Task: estimate the ωB97M(2)//PBE0-D3(BJ) result for the gas-phase reaction ZnH(OMe) → Zn + MeOH (remark: not checked against measurements).
Answer: ΔH‡ (298 K), one step 265.9 kJ/mol

Q: What does r²SCAN-D4//ωB97X-D3(BJ) give for the gas-phase oxidative addition WCp2 + NH3 → WH(NH2)Cp2 (remark: the same calculation in ωB97M-V missed its lab check on activation energies; strong spin-orbit coupling is left out)?
A: The 298 K activation enthalpy for the triplet channel measured from the separated-reactant asymptote is 121.7 kJ/mol.

Q: What does ωB97M-V//PBE0-D3(BJ) give for the gas-phase reaction Ru(EtCp)2 + HF → Ru(EtCp)F + EtCpH (remark: not checked against measurements; the saddle lies below the separated products; the barrier from the reactants' complex may be much higher)?
A: The ΔH‡ (298 K), one step, relative to separated reactants is 174.9 kJ/mol, the ΔG^‡ at 298 K, 1 bar for one step, referenced to isolated reactants is 211 kJ/mol, the ΔG^‡ at 500 K, 1 bar for one step, referenced to isolated reactants is 238 kJ/mol and the ΔG^‡ at 700 K, 1 bar for one step, referenced to isolated reactants is 265 kJ/mol.

Task: estimate the ωB97M-V//PBE0-D3(BJ) result for the gas-phase reaction InCl2(NiPr2) → InCl2(NHiPr) + propene (remark: not checked against measurements).
Answer: ΔH‡ (298 K), one step 274.5 kJ/mol, ΔG^‡ for one step at 298 K, 1 bar 275 kJ/mol, ΔG^‡ for one step at 500 K, 1 bar 275 kJ/mol and ΔG^‡ for one step at 700 K, 1 bar 275 kJ/mol

Task: estimate the PBE0-D3(BJ) result for the gas-phase reaction WCp2H2 + H2O → WCpH2(OH) + CpH (remark: not checked against measurements; the barrier from the reactants' complex may be much higher).
Answer: ΔH‡ (298 K), one step, relative to separated reactants 160.5 kJ/mol and entropy of the transition state relative to the separated reactants at 298 K and 1 bar, single step -152 J/(mol K)

Q: What does r²SCAN-D4//PBE0-D3(BJ) give for the gas-phase reaction Nb(NMe2)5 + HF → NbF(NMe2)4 + HNMe2 (remark: not checked against measurements; the reactants first form a complex; the barrier from the reactants' complex may be much higher)?
A: The ΔH‡ (298 K), one step, relative to separated reactants is -55.4 kJ/mol.

Task: estimate the PBE0-D3(BJ) result for the gas-phase reaction Ti(OMe)3(OtBu) → Ti(OH)(OMe)3 + Me2C=CH2 (remark: not checked against measurements).
Answer: ΔH‡ (298 K), one step 219.9 kJ/mol and entropy of activation at 298 K and 1 bar (one step) 1 J/(mol K)

Q: What does ωB97M(2)//PBE0-D3(BJ) give for the gas-phase reaction In(OiPr)3 → InH(OiPr)2 + Me2CO (remark: not checked against measurements)?
A: The ΔH‡ (298 K), one step is 124.0 kJ/mol.

Q: What does ωB97M-V//PBE0-D3(BJ) give for the gas-phase reaction Hf(NMe2)(OMe)3 → HfH(OMe)3 + MeN=CH2 (remark: not checked against measurements; the saddle lies below the separated products)?
A: The ΔH‡ (298 K), one step is 174.2 kJ/mol, the ΔG^‡ for one step at 298 K, 1 bar is 181 kJ/mol, the ΔG^‡ for one step at 500 K, 1 bar is 185 kJ/mol and the ΔG^‡ for one step at 700 K, 1 bar is 188 kJ/mol.

Task: estimate the ωB97M(2)//PBE0-D3(BJ) result for the gas-phase reaction Se(OMe)2 + H2O → Se(OH)(OMe) + MeOH (remark: not checked against measurements; the barrier from the reactants' complex may be much higher).
Answer: ΔH‡ (298 K), one step, relative to separated reactants 117.2 kJ/mol

Task: estimate the PBE0-D3(BJ)//ωB97X-D3(BJ) result for the gas-phase ligand exchange Ni(CH2CHCH2)Cp + SiH2Cl2 → NiCpCl + SiH2ClCH2CHCH2 (remark: not checked against measurements; spin-contaminated; part of the path wasn't followed, so the barrier may be higher).
Answer: enthalpy of activation at 298 K (singlet pathway, from separated reactants) 91.4 kJ/mol

Task: estimate the ωB97M(2)//PBE0-D3(BJ) result for the gas-phase reaction Si(OMe)4 + H2S → Si(OMe)3(SH) + MeOH (remark: not checked against measurements; the barrier from the reactants' complex may be much higher).
Answer: ΔH‡ (298 K), one step, relative to separated reactants 128.7 kJ/mol